Simulation summary

Calculations on the (001) surface plane of GaCl2 in Pnna, No. 52 (4.7 Å film) with DFT-PBE yield an ionization potential of 6.85 eV.
With DFT-r2SCAN, we obtain for the B_C defect (site 2 of 2) in Pb3C2Ge in P3m1, No. 156 (25% B) a density of states N(E) averaged over approximately EF ± 0.4 eV of 0.224 states/eV per atom.
With HSE06@PBE, we obtain for a (110) film of GaAlN2 (about 10 Å thick ({100} on the underlying cubic axes)) a computed band gap of 1.82 eV.
With DFT-PBEsol, we obtain for Cu2AlInSn2O8 in C2/m, No. 12 a mean separation ⟨d⟩ between indium and its 6 closest neighbors of 2.180 angstrom and a mean separation ⟨d⟩ between aluminum and its 6 closest neighbors of 1.962 angstrom.